CaTaSbO6 (space group Pna21) by r²SCAN -> shear modulus μ 85 GPa, Young's modulus 212 GPa
Zr4Mn3Fe3Ni2 (space group P-6m2) by r²SCAN -> calculated density 7.33 g/cc, energy relative to competing phases 51 meV atom⁻¹, cohesive energy 4.85 eV/atom, total density of states (TDOS) at E_F 0.69 per eV per atom
Al₂GeSb₂SiO₁₂ (space group Cmm2) by r²SCAN+rVV10 -> magnetization M 0.0 Bohr magnetons per atom
ScTe2 (space group Pa-3), (100) surface by r²SCAN+rVV10 (remark: perhaps lowered by a distortion) -> surface energy per unit area 0.3 J/m^2
AlAs (space group P4₂/mnm), (301) facet by r²SCAN -> surface energy per unit area 0.7 J/m^2
W₄Mo (space group I4/mmm), (103) facet by r²SCAN -> surface energy per unit area 3.8 J/m^2
RhNbO4 (space group Cmmm) by r²SCAN -> calculated density 6.45 g/cc, energy relative to competing phases 51 meV atom⁻¹, cohesive energy 5.90 eV/atom
dolomite-type BaSn(BO₃)₂ by a search for surface states (r²SCAN) -> calculated total in-gap energy width of surface states 1.16 eV, calculated energy by which filled surface states extend into the bandgap 0.71 eV, calculated extension of empty surface states into the gap from the conduction band edge 0.45 eV